Computed values

According to DFT-r2SCAN, NaLi2Ga4SbTe6 (P1) has a shear modulus of 14 GPa and a Young's modulus of 37 GPa.
At the r2SCAN+rVV10 level, CaCu<sub>2</sub>SiS<sub>4</sub> (I-42m) shows a shear modulus of 16 GPa and a Young's modulus of 45 GPa.
According to DFT-r2SCAN, Cs<sub>2</sub>ZrTi<sub>3</sub>O<sub>9</sub> (P6<sub>3</sub>/m) has a shear modulus of 26 GPa and a Young's modulus of 68 GPa.
According to DFT-r2SCAN, Na<sub>2</sub>AuAs (Cmcm) has a shear modulus of 18 GPa and a Young's modulus of 45 GPa.
At the DFT-r2SCAN level, FeAs<sub>3</sub> (C2/c) shows a shear modulus of 64 GPa and a Young's modulus of 155 GPa.
According to DFT-r2SCAN, Mn2Fe7Si3 (P3m1) has a shear modulus of 79 GPa and a Young's modulus of 204 GPa.
According to DFT-r2SCAN, Ba16TiOsW6O40 (Cm) has a shear modulus of 44 GPa and a Young's modulus of 110 GPa.
At the r2SCAN+rVV10 level, BaTa<sub>24</sub>Re<sub>10</sub>Ge<sub>4</sub> (P4/mmm) shows a shear modulus of 79 GPa and a Young's modulus of 207 GPa.
At the DFT-r2SCAN level, Mn<sub>2</sub>ZnC (P6<sub>3</sub>/mmc) shows a shear modulus of 98 GPa and a Young's modulus of 239 GPa.
At the r2SCAN+rVV10 level, YGaTe (P-3m1) shows a shear modulus of 19 GPa and a Young's modulus of 47 GPa.
According to DFT-r2SCAN, Rb<sub>3</sub>IrO<sub>5</sub> (Cmcm) has a shear modulus of 17 GPa and a Young's modulus of 44 GPa.
At the DFT-r2SCAN level, Ba<sub>8</sub>Zn<sub>9</sub>Al<sub>2</sub>Si<sub>35</sub> (R3) shows a shear modulus of 34 GPa and a Young's modulus of 89 GPa.
According to DFT-r2SCAN, Fe4CoSb2Te2 (Cm) has a shear modulus of 15 GPa and a Young's modulus of 42 GPa.
At the r2SCAN+rVV10 level, KPb<sub>2</sub>BiSe<sub>2</sub>S<sub>2</sub> (C2/m) shows a shear modulus of 23 GPa and a Young's modulus of 56 GPa.
At the DFT-r2SCAN level, K<sub>3</sub>GaV<sub>2</sub>O<sub>8</sub> (C2) shows a shear modulus of 17 GPa and a Young's modulus of 44 GPa.
According to DFT-r2SCAN, Li2Fe3Ir8Al3 (Pm-3m) has a shear modulus of 126 GPa and a Young's modulus of 320 GPa.
According to DFT-r2SCAN, CdZnSn2O6 (R-3) has a shear modulus of 35 GPa and a Young's modulus of 98 GPa.
According to DFT-r2SCAN, Mn<sub>2</sub>RuAg (P4/nmm) has a shear modulus of 46 GPa and a Young's modulus of 123 GPa.
At the r2SCAN+rVV10 level, KGaBr<sub>4</sub> (R3c) shows a shear modulus of 3 GPa and a Young's modulus of 9 GPa.
According to r2SCAN+D4, GaSe2 (P-1) has a shear modulus of 13 GPa and a Young's modulus of 33 GPa.
According to DFT-r2SCAN, Hf<sub>12</sub>Re<sub>5</sub>Os<sub>4</sub>Au<sub>5</sub> (P4/mmm) has a shear modulus of 88 GPa and a Young's modulus of 230 GPa.
At the DFT-r2SCAN level, MnPt (Pnma) shows a shear modulus of 62 GPa and a Young's modulus of 165 GPa.
At the DFT-r2SCAN level, Tl<sub>4</sub>RhRu<sub>3</sub>O<sub>14</sub> (R-3m) shows a shear modulus of 83 GPa and a Young's modulus of 215 GPa.
According to DFT-r2SCAN, KSc<sub>3</sub>Zr<sub>2</sub>S<sub>6</sub> (R-3m) has a shear modulus of 46 GPa and a Young's modulus of 118 GPa.
At the DFT-r2SCAN level, Hf<sub>5</sub>Te<sub>4</sub> (I4/m) shows a shear modulus of 38 GPa and a Young's modulus of 98 GPa.
According to r2SCAN+rVV10, K<sub>3</sub>CuTe<sub>2</sub> (R-3c) has a shear modulus of 5 GPa and a Young's modulus of 14 GPa.
At the DFT-r2SCAN level, Ti<sub>4</sub>Ni<sub>3</sub>Pd<sub>9</sub> (P6<sub>3</sub>/mmc) shows a shear modulus of 92 GPa and a Young's modulus of 239 GPa.
At the DFT-r2SCAN level, CdNiGe<sub>2</sub>O<sub>6</sub> (C2/c) shows a shear modulus of 52 GPa and a Young's modulus of 138 GPa.
At the DFT-r2SCAN level, Fe<sub>5</sub>Al<sub>8</sub> (I4/m) shows a shear modulus of 63 GPa and a Young's modulus of 161 GPa.
According to r2SCAN+rVV10, GaAlN2 (Pmc21) has a shear modulus of 122 GPa and a Young's modulus of 306 GPa.
According to DFT-r2SCAN, Zr<sub>3</sub>TiO (Pm-3m) has a shear modulus of 74 GPa and a Young's modulus of 190 GPa.
At the r2SCAN+rVV10 level, CsCdZn<sub>3</sub>Ga<sub>3</sub>Al<sub>2</sub>Te<sub>3</sub>Se<sub>9</sub> (P1) shows a shear modulus of 21 GPa and a Young's modulus of 53 GPa.